{"formula": "methylated amorphous SiO₂ with 2.8 × 10¹⁴ Si-CH₃/cm² and 1.4 × 10¹⁴ OH/cm² (SiOCH model)", "case": "reaction OH* + phenol → OPh* + H2O, supercell area of 1.45 nm²", "xc": "r2SCAN+rVV10", "remark": "one patch of a glass that a learned potential made; the slab may have a lower form", "newly formed Si-O bond length in the product [Å]": 1.62}